Simulation summary

Compound  Symmetry  Case  Theory  Remark  Result
GeSi2O6  C2  +1% uniaxial strain along [100]  rigid-ion Morse (force field)  -  energy relative to the unstrained cell 0.242 meV/atom; uniaxial stress, positive in tension 0.571 GPa
orthorhombic MnNbS4  No. 38  +0.8% (100) biaxial strain  rev-vdW-DF2  doubtful  energy relative to the unstrained cell 0.938 meV/atom
monoclinic CoNiGeSi  No. 4  -0.5% (100) biaxial strain  PET-OMat-S (machine-learned potential)  -  energy relative to the unstrained cell 0.417 meV/atom; mean in-plane stress, positive in tension -1.157 GPa
trigonal GeTi3O8  No. 149  uniaxial [0001] strain of -1.5%  PBEsol  -  energy relative to the unstrained cell 1.199 meV/atom; uniaxial stress, positive in tension -1.059 GPa
rhombohedral Ga5P2As2Sb  No. 160  under biaxial strain of +3% in the (0001) plane, other dimensions fixed  PET-OMAD-S (machine-learned potential)  -  energy relative to the unstrained cell 18.66 meV/atom; mean in-plane stress, positive in tension 4.074 GPa
monoclinic Si11C  No. 6  under biaxial strain of +1% in the (001) plane, other dimensions fixed  MACE-MPA-0 (machine-learned potential)  -  energy relative to the unstrained cell 2.238 meV/atom; mean in-plane stress, positive in tension 1.875 GPa
monoclinic Sn2Si3Ge5  No. 5  uniaxial [100] strain of -2%  PBEsol  -  energy relative to the unstrained cell 3.220 meV/atom; uniaxial stress, positive in tension -2.081 GPa
trigonal ZrTaNb2N4  No. 156  under biaxial strain of +2.4% in the (0001) plane, other dimensions fixed  SevenNet-l3i5 (machine-learned potential)  -  energy relative to the unstrained cell 27.69 meV/atom; mean in-plane stress, positive in tension 15.60 GPa
In3GaTe4  -  atomically thin sheet, in-plane εxx = εyy = +3%  PET-OMAD-S+D3(BJ) (machine-learned potential)  -  energy relative to the unstrained cell 11.65 meV/atom; mean in-plane stress, positive in tension 1.545 N/m
SiC2  P-3m1  +0.5% biaxial strain in the (0001) plane  PET-OMAD-S (machine-learned potential)  -  energy relative to the unstrained cell 0.739 meV/atom; mean in-plane stress, positive in tension 2.671 GPa
GeBi2Te4  -  atomically thin sheet, in-plane εxx = εyy = +1%  PET-OMat-S (machine-learned potential)  -  energy relative to the unstrained cell 1.060 meV/atom; mean in-plane stress, positive in tension 0.724 N/m
high-temperature tetragonal niobium oxyphosphate  -  -1% (001) biaxial strain  PBE  -  energy relative to the unstrained cell 2.352 meV/atom; mean in-plane stress, positive in tension -2.830 GPa
Lu2CdSe4  Fd-3m  +1.5% biaxial strain in the (110) plane  PET-OMat-S (machine-learned potential)  -  energy relative to the unstrained cell 3.459 meV/atom; mean in-plane stress, positive in tension 1.307 GPa
bct tin  No. 139  uniaxially strained by -3.6% along [100], zero transverse strain  MACE-MPA-0 (machine-learned potential)  -  energy relative to the unstrained cell 5.318 meV/atom; uniaxial stress, positive in tension -1.830 GPa
trigonal FeAl2F9  No. 164  +1% (0001) biaxial strain  PET-OMat-S (machine-learned potential)  -  energy relative to the unstrained cell 1.255 meV/atom; mean in-plane stress, positive in tension 1.548 GPa
hexagonal Ba3C  No. 193  +1% (0001) biaxial strain  PET-OMat-S (machine-learned potential)  -  energy relative to the unstrained cell 0.765 meV/atom; mean in-plane stress, positive in tension 0.188 GPa
orthorhombic Ti2PtPdSi2  No. 31  +2% (100) biaxial strain  PET-OMAD-S (machine-learned potential)  -  energy relative to the unstrained cell 8.024 meV/atom; mean in-plane stress, positive in tension 4.396 GPa
rhombohedral In6GaAs7  No. 160  +1% (0001) biaxial strain  PBE  -  energy relative to the unstrained cell 1.796 meV/atom; mean in-plane stress, positive in tension 1.008 GPa
alpha-quartz silica  No. 154  uniaxial [0001] strain of +2.25%  MACE-MPA-0 (machine-learned potential)  -  energy relative to the unstrained cell 1.905 meV/atom; uniaxial stress, positive in tension 2.047 GPa
neighborite (sodium magnesium fluoride)  -  uniaxial [100] strain of +4.5%  PBE+D3  -  energy relative to the unstrained cell 8.036 meV/atom; uniaxial stress, positive in tension 4.820 GPa
germanium monosulfide  -  atomically thin sheet, in-plane εxx = εyy = -2%  PBE  -  energy relative to the unstrained cell 6.231 meV/atom; mean in-plane stress, positive in tension -1.112 N/m
trigonal Ga3AlSb4  No. 156  shear strain of +0.75% between the [1-100] and [11-20] directions  PBE  -  energy relative to the unstrained cell 0.090 meV/atom; shear stress 0.174 GPa
rhombohedral Co3Pd2Ni2  No. 160  under biaxial strain of +1.6% in the (0001) plane, other dimensions fixed  EAM (force field)  -  energy relative to the unstrained cell 7.110 meV/atom; mean in-plane stress, positive in tension 5.535 GPa
NaCl-type tin monophosphide  -  uniaxial [001] strain of -4.5%  r2SCAN  doubtful  energy relative to the unstrained cell 27.04 meV/atom
tetragonal CdHgS2  No. 115  -1.5% (001) biaxial strain  MACE-MPA-0 (machine-learned potential)  -  energy relative to the unstrained cell 1.421 meV/atom; mean in-plane stress, positive in tension -0.569 GPa
triclinic Be10ZnCdO12  No. 1  +2% (010) biaxial strain  MACE-MPA-0 (machine-learned potential)  -  energy relative to the unstrained cell 6.276 meV/atom; mean in-plane stress, positive in tension 6.005 GPa
14H-silicon carbide  No. 156  +1.5% (10-10) biaxial strain  GFN1-xTB (tight binding)  -  energy relative to the unstrained cell 6.995 meV/atom; mean in-plane stress, positive in tension 6.509 GPa
cubic BaTiO3  Pm-3m  +2.4% shear strain between [001] and [110]  PBE  -  energy relative to the unstrained cell 2.766 meV/atom; shear stress 2.848 GPa
A15 trivanadium silicide  No. 223  -2% (111) biaxial strain  PET-OMat-S (machine-learned potential)  -  energy relative to the unstrained cell 11.09 meV/atom; mean in-plane stress, positive in tension -7.129 GPa
Cd8SSe4Te3  P3m1  -1% biaxial strain in the (0001) plane  PET-OMAD-S (machine-learned potential)  -  energy relative to the unstrained cell 1.453 meV/atom; mean in-plane stress, positive in tension -0.788 GPa
InAlSb2  P3m1  +1.8% shear strain between [11-20] and [0001]  PBEsol  -  energy relative to the unstrained cell 0.619 meV/atom; shear stress 0.345 GPa
monoclinic HgZnS2  No. 8  +0.8% (001) biaxial strain  PET-MAD-S 1.6+D3(BJ) (machine-learned potential)  -  energy relative to the unstrained cell 0.663 meV/atom; mean in-plane stress, positive in tension 0.599 GPa